Simulation summary

At the transition-state theory on r2SCAN+rVV10 level, the reaction [C5H8N]* + Hf(NMe2)4 → NMe2* + [C5H8N]Hf(NMe2)3* (Hf(NMe2)4 = tetrakis(dimethylamido)hafnium) at a full inhibitor layer of pentanenitrile (bound by BuCN → C5H8N* + ½ H2; 2.5 per nm²) on clean Ru(0001) surface (10 Pa gas pressure, 1.57 nm² cell) (remark: not checked against measurements; a structure isn't fully relaxed; from a constrained structure, not a true saddle; the final products' energy is unknown; with estimated vibrations) shows a log10(r_net / s⁻¹) per site at 150 °C, competing reactions neglected of -19.8, a log10(r_net / s⁻¹) per site at 250 °C, competing reactions neglected of -17.3 and a log10(r_net / s⁻¹) per site at 350 °C, competing reactions neglected of -15.6.
At the transition-state theory on optB88-vdW//r2SCAN+rVV10 level, the reaction C4H11O3Si* + H* → Si(nBu)(OH)3 at a full inhibitor layer of butyltrihydroxysilane (bound by Si(nBu)(OH)3 + OH* → SiC4H11O3* + H2O; 4.2 per nm²) on amorphous HfO2 with 6.7 OH per nm² (1.19 nm² cell) (remark: r2SCAN+rVV10 missed its lab check on layers' densities and losses; one patch of a glass that a learned potential made; the loss may only thin the layer; the reference surface relaxed to a lower form) shows a log10(r_net / s⁻¹) per site at 150 °C, competing reactions neglected of -7.3, a log10(r_net / s⁻¹) per site at 250 °C, competing reactions neglected of -1.8, a log10(r_net / s⁻¹) per site at 350 °C, competing reactions neglected of 1.9 and a log10(r_net / s⁻¹) per site at 450 °C, competing reactions neglected of 4.6.
At the transition-state theory on rev-vdW-DF2//r2SCAN+rVV10 level, the reaction LaCp3 → La(C5H5)2* + C5H5* (LaCp3 = tris(cyclopentadienyl)lanthanum) at a full inhibitor layer of aniline (bound by aniline → C6H6N* + ½ H2; 4.5 per nm²) on bare TiN(100) (1.78 nm² cell, gas at 10 Pa) (remark: not checked against measurements; a surface atom is drawn up, over an unknown barrier; from a constrained structure, not a true saddle; its electronic state is in doubt; the final products' energy is unknown; with estimated vibrations) shows a log10(r_net / s⁻¹) per site at 150 °C, competing reactions neglected of -88.3, a log10(r_net / s⁻¹) per site at 250 °C, competing reactions neglected of -71.6 and a log10(r_net / s⁻¹) per site at 350 °C, competing reactions neglected of -60.3.
According to transition-state theory on r2SCAN+rVV10, the reaction [C6H5N]H* + Al(iBu)3 → [C6H5N]Al(iBu)2* + isobutane (Al(iBu)3 = triisobutylaluminium) at a full inhibitor layer of aniline (bound by aniline → C6H6N* + ½ H2; 5.4 per nm²) on bare Cu(111) (1.48 nm² cell, gas at 10 Pa) (remark: not checked against measurements; a lower path may exist; from a constrained structure, not a true saddle; the final products' energy is unknown; with estimated vibrations) has a log10(r_net / s⁻¹) per site at 150 °C, competing reactions neglected of -64.9, a log10(r_net / s⁻¹) per site at 250 °C, competing reactions neglected of -53.0 and a log10(r_net / s⁻¹) per site at 350 °C, competing reactions neglected of -44.8.
According to transition-state theory on rev-vdW-DF2//r2SCAN+rVV10, the reaction [C4H10O3P]* + Mo(PhEt)2 → [C4H10O3P]Mo(PhEt)* + PhEt (Mo(PhEt)2 = bis(ethylbenzene)molybdenum) at a full inhibitor layer of butylphosphonic acid (bound by BuPO3H2 + OH* → PC4H10O3* + H2O; 3.4 per nm²), less one molecule per cell, on amorphous SiO2 with 4.1 OH per nm² (1.45 nm² cell, gas at 10 Pa) (remark: not checked against measurements; no saddle was found; one patch of a glass that a learned potential made; the products lie above the transition state; the slab has a lower form; with estimated vibrations) has a log10(r_net / s⁻¹) per site at 150 °C, competing reactions neglected of -26.4 and a log10(r_net / s⁻¹) per site at 350 °C, competing reactions neglected of -16.6.
At the transition-state theory on optB88-vdW//r2SCAN+rVV10 level, the reaction MoOCl4 → MoOCl3* + Cl* on tungsten (110) surface with an ordered (2×1) oxygen adlayer in three-fold hollows at half-monolayer coverage (10 Pa gas pressure, 1.13 nm² cell) (remark: r2SCAN+rVV10 missed its lab check on sticking probabilities; a structure isn't fully relaxed; includes a rearrangement of the surface; with estimated vibrations) shows a log10(r_net / s⁻¹) per site at 150 °C, competing reactions neglected of 4.2, a log10(r_net / s⁻¹) per site at 250 °C, competing reactions neglected of 4.2, a log10(r_net / s⁻¹) per site at 350 °C, competing reactions neglected of 4.1 and a log10(r_net / s⁻¹) per site at 450 °C, competing reactions neglected of 4.1.
According to transition-state theory on rev-vdW-DF2//r2SCAN+rVV10, the reaction Ru(C5H5)Et(CO)2* + H2 → RuH(C5H5)(CO)2* + C2H6 on amorphous Si3N4 with 4.3 NH2 and 4.3 NH per nm², carrying the product of RuCpEt(CO)2 → RuC9H10O2* (with new covalent bonds) (1.16 nm² cell, gas at 10 Pa) (remark: not checked against measurements; a higher saddle may lie on the way; an approximate top, which may be no true saddle; its edge-sharing tetrahedra may be unusually reactive; one patch of a glass that a learned potential made; the adsorbed and transition states count from slightly different forms of the surface; the reference surface relaxed to a lower form; the slab has a lower form; with estimated vibrations) has a log10(r_net / s⁻¹) per site at 150 °C, competing reactions neglected of -19.4, a log10(r_net / s⁻¹) per site at 250 °C, competing reactions neglected of -15.2, a log10(r_net / s⁻¹) per site at 350 °C, competing reactions neglected of -12.4 and a log10(r_net / s⁻¹) per site at 450 °C, competing reactions neglected of -10.3.
At the transition-state theory on HSE06-D3(BJ)//r2SCAN+rVV10 level, the reaction Ru(tmm)(CO)3 → Ru(tmm)(CO)2* + CO (Ru(tmm)(CO)3 = tricarbonyl(trimethylenemethane)ruthenium) at a full inhibitor layer of butanethiol (bound by BuSH + OH* → C4H9S* + H2O; 5.8 per nm²), less one molecule per cell, on hydroxylated (0001) face of hexagonal La2O3 at an areal OH density of 10.0 nm⁻² (10 Pa gas pressure, 1.20 nm² cell) (remark: not checked against measurements; from a constrained structure, not a true saddle; the final products' energy is unknown; the slab has a lower form; the surface has many forms, and lower ones may exist; with estimated vibrations) shows a log10(r_net / s⁻¹) per site at 150 °C, competing reactions neglected of -41.8, a log10(r_net / s⁻¹) per site at 250 °C, competing reactions neglected of -34.0 and a log10(r_net / s⁻¹) per site at 350 °C, competing reactions neglected of -28.8.
At the transition-state theory on rev-vdW-DF2//r2SCAN+rVV10 level, the reaction Mo(cht)(CO)3 → C10H7MoO3* + H* (by C-H scission, and then H2O leaves to the gas, taking the surface's OH with it; Mo(cht)(CO)3 = tricarbonyl(cycloheptatriene)molybdenum) on wurtzite CoO(0001) with 5.7 bridging OH per nm² (a model of cobalt's native oxide) (1.40 nm² cell, gas at 10 Pa) (remark: this method missed its lab check on sticking probabilities; a lower path may exist; an upper limit; includes a rearrangement of the surface; the adsorbed molecule has a nearly broken bond; this method nearly closes the oxide's gap) shows a log10(r_net / s⁻¹) per site at 150 °C, competing reactions neglected of -4.8, a log10(r_net / s⁻¹) per site at 250 °C, competing reactions neglected of -4.2, a log10(r_net / s⁻¹) per site at 350 °C, competing reactions neglected of -3.7 and a log10(r_net / s⁻¹) per site at 450 °C, competing reactions neglected of -3.4.
According to transition-state theory on optB88-vdW//r2SCAN+rVV10, the reaction MoCl5 → MoCl4* + Cl* at a full inhibitor layer of (dimethylamino)dimethyl(3,3,3-trifluoropropyl)silane (bound by SiMe2(C2H4CF3)(NMe2) → SiC7H15NF3* + ½ H2; 2.0 per nm²), less one molecule per cell, on clean Mo(110) surface (10 Pa gas pressure, 1.54 nm² cell) (remark: not checked against measurements; an upper limit; its electronic state is in doubt; other bonds change too; with estimated vibrations) has a log10(r_net / s⁻¹) per site at 250 °C, competing reactions neglected of 4.1, a log10(r_net / s⁻¹) per site at 400 °C, competing reactions neglected of 4.1 and a log10(r_net / s⁻¹) per site at 550 °C, competing reactions neglected of 4.0.